Calculated properties

Task: estimate the vdW-DF-cx result for ZrTe₃ in #11.
Answer: energy of formation -0.73 eV per atom

Task: estimate the RPBE result for the (10-14) surface of BaGaGe in P63/mmc.
Answer: adsorption energy of H by RPBE -0.133 eV, adsorption energy of CO by RPBE -0.21 eV and adsorption energy of H less that of CO by RPBE 0.07 eV

Q: What does r²SCAN give for Gd₁₅Bi₁₆ScO₄₈ in #146?
A: The energy of formation is -2.45 eV per atom.

Q: What does HSE06 give for K2NaInAs2 in Ibam?
A: The calculated least direct gap is 1.42 eV.

Task: estimate the r²SCAN result for Fe2Co3Al in Cmmm.
Answer: bulk modulus 205 GPa

Q: What does r²SCAN give for CuNiSe₂(10-1) in #2?
A: The surface energy is 0.44 J/m².

Q: What does r²SCAN give for PdPb₂ in #140 (no spin)?
A: The energy of formation is -0.22 eV per atom.

Task: estimate the r²SCAN result for LuB₁₂(210) in #225.
Answer: surface energy 2.91 J/m²

Task: estimate the r2SCAN+rVV10 result for the (101) surface of Cd2SnSe4 in I-4.
Answer: surface energy 0.60 J/m²

Task: estimate the revTPSS result for Hf₂TaC₃ in #62.
Answer: net moment 0.00 μB per atom

Task: estimate the GGA-PBEsol result for Ta8Sn in I4/mmm.
Answer: density 16.01 g/cm³, energy above competing phases 49 meV/atom and states at Fermi level 1.01 per eV per atom

Task: estimate the r²SCAN result for CsLi₂Cl₃ in #60.
Answer: density 2.69 g/cm³, energy above competing phases -4 meV/atom and cohesive energy 3.43 eV/atom